DFT results

compound	system	theory	remark	result
OH⁻ attack on a NbO(OH)₂-ONbO(OH)₂ cluster representing Nb₂O₅ with Nb–O bond rupture in aqueous medium	reactants plus 3 explicit H2O, etchant conc. 1 M, hydrolysis route	ωB97M-V/SMD//B3LYP-D4	this method missed its lab check; includes the metal's uptake of water; the metal may hold too few waters; forms with a further bridge, which can be much lower, were left out	G_rel of the reactant complex (RC) at 25 °C, with the infinitely separated reactants set to zero -82.6 kJ/mol; ΔG(separated reactants → TS) at 25 °C for Nb–O rupture -20.5 kJ/mol; ΔG(separated reactants → product complex) at 25 °C -23.0 kJ/mol
Si-H scission by H2O (aq., Si(GeH₃)(SiH₃)(OH)-H cluster for SiGe)	3 additional explicit water molecules, pure water, direct pathway without an adduct	ωB97M-V/C-PCM//B3LYP-D4	this method missed its lab check	G_rel of the reactant complex (RC) at 25 °C, with the infinitely separated reactants set to zero 18.3 kJ/mol; activation free energy ΔG‡ for Si–H scission with Si–O bond formation and 3 H transfers at 25 °C (referenced to infinitely separated reactants) 119.4 kJ/mol; ΔG(separated reactants → product complex) at 25 °C -64.0 kJ/mol
aqueous cleavage of the Si-Si bond of SiH(OSiH3)(SiH3)-SiH3 (a cluster model of silicon's native oxide) by HF	extra explicit waters: 3, etchant: 1 M, mechanism: associative	DLPNO-CCSD(T)/CBS//B3LYP-D4 plus ωB97M-V/SMD solvation	this method missed its lab check	G_rel of the reactant complex (RC) at 25 °C, with the infinitely separated reactants set to zero 33.2 kJ/mol; ΔG‡(TS1) relative to separated reactants (Si–F formation + 2 H transfers, 25 °C) 70.9 kJ/mol; ΔG(separated reactants → intermediate adduct) at 25 °C 58.1 kJ/mol; Gibbs free energy of TS2 (Si–Si cleavage with 2 H transfers) relative to the separated reactants at 25 °C 104.8 kJ/mol; ΔG(separated reactants → product complex) at 25 °C -76.2 kJ/mol
aqueous wet-etch step in which two HF together break the In-O bond of the In₂O₃ model In(OH)₂(H₂O)-OIn(OH)₂(H₂O)	reactants plus 3 explicit H2O, preformed etchant complex conc. 1 M, incoming group attaches to the metal first	ωB97M-V/C-PCM//B3LYP-D4	this method missed its lab check; includes the metal's uptake of water; the metal may hold too few waters; forms with a further bridge, which can be much lower, were left out	G_rel of the reactant complex (RC) at 25 °C, with the infinitely separated reactants set to zero -82.4 kJ/mol; relative Gibbs energy of TS1 (In-F bond forming and H transfer, 25 °C, separated reactants taken as zero) -71.2 kJ/mol; Gibbs free energy of the intermediate (bond intact, new non-water ligand on the metal) relative to the separated reactants at 25 °C -127.4 kJ/mol; Gibbs energy of the In–O cleavage transition state (TS2) at 25 °C measured from the reactants at infinite separation -81.7 kJ/mol; ΔG(separated reactants → product complex) at 25 °C -99.0 kJ/mol
the aqueous cleavage of the Nb-O bond of NbO(OH)2-ONbO(OH)2 (a cluster model of Nb2O5) by HF2⁻	3 further explicit waters, etchant at 1 mol/L, a path on which the metal first binds the new group	PBE0-D3(BJ)/SMD//B3LYP-D4	this method missed its lab check; includes the metal's uptake of water; the metal may hold too few waters; forms with a further bridge, which can be much lower, were left out	G_rel of the reactant complex (RC) at 25 °C, with the infinitely separated reactants set to zero -3.3 kJ/mol; G(first intermediate) − G(separated reactants) at 25 °C (intermediate with the bond intact and a new non-water group on the metal) -39.6 kJ/mol; G_rel(TS2) at 25 °C (Nb–F bond making, isolated reactants = 0) -18.3 kJ/mol; relative Gibbs energy ΔG of INT2 (bond uncleaved, incoming non-water group bound to the metal, 25 °C, separated reactants as zero) -62.5 kJ/mol; ΔG(TS3, H transfer) vs. separated reactants at 25 °C -30.6 kJ/mol; free energy of intermediate 3 with respect to the isolated reactants at 25 °C (bond not yet cleaved, metal bearing a new group other than water) -43.6 kJ/mol
acid-mediated (H₃O⁺) hydrolytic rupture of the Ge–O bond in the oxidized-SiGe model compound Ge(OH)₃-OSi(OH)₃ in water	extra explicit waters: 3, etchant: 1 M, mechanism: associative	PBE0-D3(BJ)/SMD//B3LYP-D4	this method missed its lab check; probably too high, as the hydronium must stay beside the bond	G_rel of the reactant complex (RC) at 25 °C, with the infinitely separated reactants set to zero 15.1 kJ/mol; Gibbs free energy of the first intermediate (adduct) relative to the separated reactants at 25 °C 44.0 kJ/mol; relative free energy at 25 °C of the adduct formed as the second intermediate, with the sum of the isolated reactants set to zero 62.9 kJ/mol; ΔG(separated reactants → product complex) at 25 °C 31.2 kJ/mol
Ga-O bond scission by aqueous HF₂⁻ in Ga(OH)₂(H₂O)-OSi(OH)₃ (a model cluster for Ga silicate)	plus 3 explicit H2O, etchant conc. 1 M, route beginning with attachment of the incoming group to the metal	PBE0-D3(BJ)/SMD//B3LYP-D4	this method missed its lab check; includes the metal's uptake of water; the metal may hold too few waters; forms with a further bridge, which can be much lower, were left out	G_rel of the reactant complex (RC) at 25 °C, with the infinitely separated reactants set to zero -23.7 kJ/mol; relative Gibbs energy of TS1 (Ga-F bond forming and H transfer, 25 °C, separated reactants taken as zero) 3.0 kJ/mol; G(first intermediate) − G(separated reactants) at 25 °C (intermediate with the bond intact and a new non-water group on the metal) -41.2 kJ/mol; G_rel(TS2) at 25 °C (Ga–F bond making, isolated reactants = 0) -4.2 kJ/mol; relative Gibbs energy ΔG of INT2 (bond uncleaved, incoming non-water group bound to the metal, 25 °C, separated reactants as zero) -40.4 kJ/mol; ΔG(TS3, H transfer) vs. separated reactants at 25 °C -9.7 kJ/mol
aqueous-phase Si–N bond breaking by H₃PO₄ in silicon nitride modeled by the Si(OH)₃-NH₂ cluster	extra explicit waters: 3, etchant: 1 M, mechanism: associative	r2SCAN-D4/SMD//B3LYP-D4	this method missed its lab check	G_rel of the reactant complex (RC) at 25 °C, with the infinitely separated reactants set to zero -15.0 kJ/mol; ΔG of TS1 for Si-O bond formation at 25 °C with respect to the separate reactants -9.3 kJ/mol; ΔG(separated reactants → intermediate adduct) at 25 °C -39.1 kJ/mol; Gibbs energy of the Si–N cleavage transition state (TS2) at 25 °C measured from the reactants at infinite separation -13.6 kJ/mol; ΔG(separated reactants → product complex) at 25 °C -80.4 kJ/mol